Calculated properties

crystal	system	method	remark	result
H2O2 adsorbed on bare bixbyite-structured Y2O3(111)	coverage 0.52 per nm², intact	r2SCAN+rVV10	at best metastable, as a reacted form is lower in r2SCAN+rVV10	ΔE_ads (negative means binding) -1.37 eV
Si2Cl6 on Ni/Si-terminated NiSi(111) with preadsorbed acac (1.9 nm⁻²)	1.54 nm² cell, acac: acetylacetonate	r2SCAN+rVV10//rev-vdW-DF2	the same calculation in rev-vdW-DF2 missed its lab check on clean surfaces	binding energy to the surface (negative if bound) -0.67 eV